Computed values

bare W(110) surface, reaction Hf(NMe2)4 → Hf(NMe2)3* + NMe2* (Hf(NMe2)4 = tetrakis(dimethylamido)hafnium) at a full inhibitor layer of diethyl disulfide (bound by Et2S2 → 2 C2H5S*; 2.7 per nm²), less one molecule per cell,, supercell area of 1.48 nm² by r2SCAN+rVV10 (remark: an unconfirmed saddle; the inhibitors move aside, over an unknown barrier; the reference layer relaxed to a lower form) → reacting Hf–N bond distance at the saddle point 3.92 Å, reacting N–W bond distance at the saddle point 2.06 Å
bare Cu(111), reaction Hf(NMe2)4 → Hf(NMe2)3* + NMe2* (Hf(NMe2)4 = tetrakis(dimethylamido)hafnium) at a full inhibitor layer of butanoic acid (bound by nPrCOOH → C4H7O2* + ½ H2; 6.1 per nm²), less one molecule per cell,, 1.48 nm² cell by r2SCAN+rVV10 (remark: a surface atom is drawn up, over an unknown barrier; an unconfirmed saddle; the inhibitors move aside, over an unknown barrier) → reacting Hf–N bond distance at the saddle point 2.97 Å, reacting N–Cu bond distance at the saddle point 1.91 Å